Calculated properties

Within PET-MAD-S 1.6 (machine-learned potential), gamma-CuBr in F-43m is found to have a longitudinal sound velocity v<sub>l</sub> (polycrystalline) of 3.567 km/s, a polycrystalline shear wave velocity of 1.441 km/s and a θ<sub>D</sub> from elastic constants of 172.1 K. Experimentally, it has a longitudinal speed of sound of 3.33 km/s (single crystal, low temperature, resonant Brillouin scattering) and a Debye temperature of 207 K (300 K).